Calculated properties

## triclinic In6PAs2Sb3 (P1), point defect Pb_In (site 5 of 6), 1 in 12
PET-OMat-S (machine-learned potential) results
substitution energy: 0.7 eV

## trigonal Al6P2AsSb3 (P3m1)
AM05 results
calculated widest gap near the Fermi level: 0.273 eV
calculated gap between filled and empty levels: 0.273 eV